DFT results

Formula, Symmetry, Case, Functional, Solution energy of Re on the Ti site [eV], Enthalpy of solution of Re substituting for Ti at the solubility limit [eV], Volume change per Re atom substituting for Ti [Å^3]
Ti8N5, P-4m2, single rhenium impurity atom, DFT (r2SCAN), 1.44, 2.02, -2.0